SiH2OH adsorbed on Ru(0001) by RPBE//rev-vdW-DF2 (remark: the same calculation in rev-vdW-DF2 missed its lab check; a bond is so stretched that an adsorbate may be little more than its pieces; some starts fell apart, so it may be short-lived) => formation energy (against H2O(g), SiH4(g) and H2(g)) -2.46 eV
nitrogen incorporated in place of oxygen in an amorphous Ga-Zn-O network (Ga-to-Zn ratio of 1 to 1), O site with d(O–Ga) = 1.79 Å and d(O–Zn) = 1.90, 1.95 Å in the defect-free cell, ε$_{F}$ at CBM, μ = ½E(N$_{2}$) and ½E(O$_{2}$) by DFT (r2SCAN) (remark: a learned potential made the glass; not checked against measurements, and a related check on crystals missed; a single hole may be bound too weakly; one site in one model) => formation energy (charge 0) 4.44 eV
C$_{2}$H$_{5}$/Ir(211) by rev-vdW-DF2 (remark: this method missed its lab check) => formation energy (against CH4(g) and H2(g)) 0.29 eV
nitrogen incorporated in place of oxygen in an amorphous In-Ga-O network (In-to-Ga ratio of 3 to 1), O site with d(O–Ga) = 2.01 Å and d(O–In) = 2.07, 2.08, 2.28 Å in the defect-free cell, ε$_{F}$ at CBM, μ = ½E(N$_{2}$) and ½E(O$_{2}$) by hybrid DFT (HSE06) (remark: a learned potential made the glass; not checked against measurements, and a related check on crystals missed; a single hole may be bound too weakly; one site in one model) => formation energy (charge 0) 4.88 eV
fluorine interstitial defect in amorphous In-Ga-Zn oxide of metal composition In:Ga:Zn = 3:2:1, mean over 3 sites with 2 In + 1 Ga around the defect's anion, Fermi level at the conduction band minimum, against ½F2 by hybrid DFT (HSE06) (remark: a learned potential made the glass; not checked against measurements) => formation energy (charge -1) -2.78 eV
chlorine interstitial defect in amorphous In-Ga-Zn oxide of metal composition In:Ga:Zn = 4:1:1, average over sites, Fermi energy at the conduction band bottom, with respect to ½Cl$_{2}$ by DD-PBE0 (remark: a learned potential made the glass; not checked against measurements) => formation energy (charge -1) -0.75 eV
interstitial Cl in non-crystalline In-Zn oxide of metal ratio In:Zn = 1:5, vs. ½Cl$_{2}$, Fermi level set to the CB edge, relaxed site structure for q = -1: twofold-coordinated chloride, r(Cl–Zn) = 2.29 Å and r(Cl–In) = 2.73 Å by DFT (r2SCAN) (remark: a learned potential made the glass; not checked against measurements; one site in one model; includes a lasting rearrangement of the glass) => formation energy (charge -1) -1.39 eV
nitrogen incorporated in place of oxygen in an amorphous In-Zn-O network (In-to-Zn ratio of 1 to 2), O site with d(O–Zn) = 1.88 Å and d(O–In) = 2.03, 2.05 Å in the defect-free cell, ε$_{F}$ at CBM, μ = ½E(N$_{2}$) and ½E(O$_{2}$) by DD-PBE0 (remark: a learned potential made the glass; not checked against measurements, and a related check on crystals missed; one site in one model) => formation energy (charge +1) 5.65 eV, formation energy (charge -1) 3.58 eV
BH/Mo(321) by r2SCAN+rVV10//rev-vdW-DF2 (remark: the same calculation in rev-vdW-DF2 missed its lab check) => formation energy (against BH3(g) and H2(g)) -2.23 eV
SiCl$_{2}$F* on Si-terminated t-WSi$_{2}$(112) by rev-vdW-DF2 (remark: this method missed its lab check; some starts fell apart, so it may be short-lived) => formation energy (against HF(g), SiH4(g), HCl(g) and H2(g)) -3.89 eV
nitrogen substituting for oxygen in amorphous indium gallium zinc oxide (In:Ga:Zn = 10:1:1), for E$_{F}$ at the conduction band minimum and ½N$_{2}$ and ½O$_{2}$ reservoirs, at the oxygen site formerly bound to indium at 2.09, 2.15 and 2.18 Å by HISS (remark: a learned potential made the glass; not checked against measurements, and a related check on crystals missed; a single hole may be bound too weakly; one site in one model) => formation energy (charge 0) 4.59 eV
Cp adsorbed on Si-terminated tetragonal MoSi2(112) by RPBE//rev-vdW-DF2 (remark: the same calculation in rev-vdW-DF2 missed its lab check; the surface itself rearranges) => formation energy (against CH4(g) and H2(g)) 6.39 eV
N on O's site in amorphous In-Ga oxide (In:Ga = 2:1), at an O site originally bonded to In at 2.12 Å, In at 2.15 Å, In at 2.24 Å, In at 2.26 Å, Fermi level at the conduction band minimum, against ½N2 and ½O2 by DD-PBE0 (remark: a learned potential made the glass; not checked against measurements, and a related check on crystals missed; a single hole may be bound too weakly; one site in one model) => formation energy (charge 0) 4.43 eV
V_O near the a-Al$_{2}$O$_{3}$/a-In$_{3}$GaZn$_{2}$O$_{8}$ interface, d = 0.4 Å from interface 2 into a-Al$_{2}$O$_{3}$, first shell 2 Al / 2 Zn, E$_{F}$ = E$_{V}$ (a-In$_{3}$GaZn$_{2}$O$_{8}$), μ ref. O$_{2}$ molecule by HISS (remark: one site in one model; a lower structure may be missing; not checked against measurements) => formation energy (charge +2) -2.18 eV
SiCl$_{3}$ adsorbate on Ni-terminated δ-Ni$_{2}$Si(100) (lattice axes b < a < c) by rev-vdW-DF2 (remark: this method missed its lab check) => formation energy (against HCl(g), SiH4(g) and H2(g)) -3.96 eV
oxygen interstitial defect in amorphous In-Ga-Zn oxide of metal composition In:Ga:Zn = 4:2:3, E$_{F}$ = E$_{c}$, μ = ½E(O$_{2}$), O_a–O_b peroxo species when q = 0, r(O_a–In) = 2.11, 2.29 Å, r(O_b–In) = 2.17, 2.21 Å by DFT (r2SCAN) (remark: a learned potential made the glass; not checked against measurements, and a related check on crystals missed; one site in one model) => formation energy (charge 0) 0.80 eV, formation energy (charge -2) 0.07 eV